Crystal	Space group	Case	Theory	Remark	Result
monoclinic HfO₂	P2₁/c, no. 14	(Al(Hf) + Ba(Hf)) complex, in its lowest form at each charge	DD-r²SCAN	not checked against measurements	lowest principal value of the elastic dipole tensor for q = -3, EF = E_VBM (positive = expansive) 8.7 eV; intermediate principal double-force moment of the defect (elastic dipole, positive = expansive), charge -3, Fermi level at the top of the valence band 17.6 eV; highest elastic dipole principal value for the defect with charge -3, Fermi level at the top of the valence band (expansion positive) 39.7 eV
ZB AsGa	-	(Be(Ga) + Te(As)) complex, charge 0, C3v symmetry	r2SCAN meta-GGA	-	average Be–As bond length (3 bonds of the defect Be, 64-site supercell, single k-point) 2.266 angstrom; net spin magnetic moment 0 μB
4H-CSi	-	(Mg(Si) + Ti(Si)) complex, on the hexagonal site of Si and the quasi-cubic site of Si, net spin 3 μB at charge +1 and 2 μB at charge 0	r2SCAN meta-GGA	the spin is unsure; the pair isn't bound at some charges; one charge would lose its carrier to a band; such values missed their lab check	E(q = +1, Req of q = 0) − E(q = +1, Req of q = +1) 0.19 eV; Huang-Rhys parameter for charge state +1, from the relaxed geometry of charge state 0 2.8; effective mode energy in charge state +1, one-dimensional +1/0 configuration coordinate 49 meV; E(q = 0, Req of q = +1) − E(q = 0, Req of q = 0) 0.22 eV; Huang-Rhys parameter for charge state 0, from the relaxed geometry of charge state +1 3.1; effective mode energy in charge state 0, one-dimensional +1/0 configuration coordinate 54 meV
gas-phase reaction W(PF3)5 → W(PF3)4 + PF3	-	-	a collision-limit estimate on ωB97M-V//PBE0-D3(BJ)	not checked against measurements	upper-limit estimate of log10(k∞ / s⁻¹) at T = 200 °C -1.8; upper-limit estimate of log10(k∞ / s⁻¹) at T = 300 °C 1.8; upper-limit estimate of log10(k∞ / s⁻¹) at T = 400 °C 4.4
a-Ga-Zn-O (cation ratio Ga:Zn = 5:1)	-	Ga atom (neighbours O at 1.91, 1.92, 1.92, 1.94 and 2.07 Å; nearest metal Ga at 2.78 Å), defect-free, quenched sample 6	r2SCAN meta-GGA	not checked against measurements; a learned potential made the glass	Ga 1s XPS binding energy shift (initial-state approximation) referenced to the mean of all Ga sites in the defect-free film -0.05 eV
α-Al2O3	R-3c	interstitial Al, net spin 0 μB at charge -1 and 1 μB at charge -2, in a metastable form at charge -1	HSE06 hybrid DFT	-	double acceptor level (2−/−) above Ev 7.44 eV; double acceptor level (2−/−) below Ec 0.68 eV
Bi interstitial in a-Ta₄N₅	-	relaxed from the largest voids, mean over sites	PBEsol on r²SCAN geometries	the same calculation in r2SCAN missed its lab check; a learned potential made the glass; an estimate, as the glass settled further at some sites; single hops understate the barrier to diffusion	solution energy at the transition state of the lowest-barrier hop (bulk Bi reference) 4.68 eV
Be interstitial in a-TiSi	-	relaxed from the largest voids, mean over sites	r2SCAN meta-GGA	not checked against measurements; a learned potential made the glass	solution energy relative to bulk Be -0.02 eV
P	Cmce, no. 64	black-phosphorus-type structure, axes a < c < b, in tension along [001], other stresses relaxed	rev-vdW-DF2	-	σ_true (tension, ε = 15%) 5.35 GPa; σ_true (tension, ε = 17.5%) 5.93 GPa; σ_true (tension, ε = 20%) 6.45 GPa; σ_true (tension, ε = 22.5%) 6.82 GPa; σ_true (tension, ε = 25%) 7.09 GPa; σ_true (tension, ε = 27.5%) 7.32 GPa
subsurface O interstitial in N-terminated ε-TaN(101̄1)	-	the most weakly bound atom of an adsorbed layer of 4.8 O atoms/nm² (4 per cell), with the others left on the surface, most stable site 2.15 to 4.3 Å deep	rev-vdW-DF2	-	O z-coordinate relative to the top atoms of the clean slab (positive towards vacuum) -3.88 angstrom; distance from the oxygen atom to its nearest tantalum neighbor 2.04 angstrom; distance from the oxygen atom to its nearest nitrogen neighbor 2.38 angstrom; distance d_O–O to the nearest neighbouring O of the overlayer 4.53 angstrom; AIM atomic charge q_O -1.18 e
amorphous In-Zn oxide (In:Zn = 2:1)	-	Zn atom (bonded to 4 O at 1.89 to 2.03 Å), defect-free, quenched sample 7	LAK on r²SCAN geometries	such values missed their lab check; a learned potential made the glass	⁶⁷Zn C_Q -17.6 MHz
diamond cubic Si	Fd-3m	Ga on Si's site next to interstitial Ni, in its lowest form at each charge	r2SCAN meta-GGA	-	lowest eigenvalue of the elastic dipole tensor in charge state 0 (positive for lattice expansion) 1.1 eV; intermediate eigenvalue of the elastic dipole tensor in charge state 0 (positive for lattice expansion) 5.7 eV; largest eigenvalue of the defect force-dipole tensor at charge 0 (positive when the defect expands the lattice) 9.2 eV